Cs2NiBrCl5 (I4mm), I_Cl (site 1 of 2), dopant: I, 5%
functional: r²SCAN
calculated largest E_g near the Fermi energy: 0.421 eV
calculated energy gap between occupied and unoccupied states: 0.421 eV

Cs2TaBr2I4 (C2/m)
functional: SevenNet-l3i5 (machine-learned potential)
cell volume per atom: 43.7 Å³ per atom

InSnBi (I4mm)
functional: r2SCAN+SOC
remark: doubtful: it includes the strain energy of another functional's geometry
formation energy: 0.16 eV/atom

Mg6TiO8 (Fm-3m), Ga substituting for Mg, 1 in 24
functional: PBEsol+DMFT
remark: doubtful: the result may have an error that comes from the set-up or the analysis
largest long-lived d-shell local moment in the paramagnetic state: 0.023 μB
largest instantaneous d-electron local moment: 1.104 μB

TaCuGe (Pnma)
functional: HISS
density of states within about 0.4 eV of the Fermi energy: 0.144 states/eV per atom

Al3PAs2 (Cmc21)
functional: HSE
lattice constant a: 11.87 Å
unit-cell parameter b: 6.852 Å
c-axis lattice parameter: 6.498 Å
theoretical density: 3.290 g/cm3
average nearest-neighbor distance: 2.398 Å
shortest nearest-neighbor distance: 2.371 Å

Fe2Pd9Bi (P4/mmm), Ag_Pd (site 4 of 4), site fraction 1/18
functional: r2SCAN+rVV10
remark: doubtful: it includes the strain energy of another functional's geometry
ΔE_sub: 0.45 eV

CrAsTe (P213)
functional: r2SCAN+rVV10
highest spin magnetic moment among all atomic sites: 3.126 μB